Simulation summary

Calculations on Mn at the Σ5 (310)[001] symmetric tilt boundary in body-centred cubic Mo (substituting for Mo, 1.27 solute atoms per nm²) with r²SCAN + Landauer transport (remark: this method missed its lab check on pure metals' clean boundaries; the functionals differ widely on the added resistance; what a magnetic solute adds depends strongly on the functional; the functionals differ on the solute's moment; may not be converged) yield a specific resistance added to the clean boundary's of 0.091 fΩ m², a specific resistance of 0.759 fΩ m², a mean electron reflection probability of 48.2 % and a Landauer conductance per area of 0.6352 ×10¹⁵ S/m².